{"formula": "Si28B6P4O75 model of BPSG with three B and two P for every 14 Si", "case": "reaction B-O + NH3 → B-NH2 + H-O of one molecule with one B-O bond, at one 1.37 Å bond picked for a low transition state, with the attacked B bonded to 3 O, and the leaving O to 1 B and 1 Si at an angle of 144° to the bond, with the molecule beside it, before it reacts", "xc": "r²SCAN+rVV10", "remark": "the glass is a bond-switching model", "distance from the attacked B to the leaving O [Å]": 1.44, "distance from the attacked B to the molecule's N [Å]": 1.65, "distance from the molecule's N to the transferred H [Å]": 1.03, "distance from the leaving O to the transferred H [Å]": 2.49}